Computed values

Task: estimate the transition-state theory on optB88-vdW//r²SCAN+rVV10 result for H2O adsorbed on a full inhibitor layer of bis(dimethylamino)dimethylsilane (bound by SiMe2(NMe2)2 → SiC4H12N* + C2H6N*; 1.3 per nm²) on bare W(110) (1.48 nm² cell, gas at 10 Pa) (remark: r2SCAN+rVV10 missed its lab check on layers' densities and losses).
Answer: log10 of the equilibrium site occupancy (fraction of sites) by the intact molecule at 250 °C, neglecting reactions -10.4

Task: estimate the transition-state theory on rev-vdW-DF2//r²SCAN+rVV10 result for (cyclopentadienyl)tris(dimethylamido)hafnium adsorbed on a full inhibitor layer of 2,2,6,6-tetramethyl-3,5-heptanedione (enol) (bound by Hthd + OH* → C11H19O2* + H2O; 1.4 per nm²) on amorphous SiO2 surface with an OH density of 4.1 nm⁻² (lateral cell area 1.45 nm², under 10 Pa of gas) (remark: not checked against measurements; one patch of a glass that a learned potential made; the reference layer relaxed to a lower form; the slab has a lower form; with estimated vibrations).
Answer: log10 of the equilibrium site occupancy (fraction of sites) by the intact molecule at 250 °C, neglecting reactions -8.5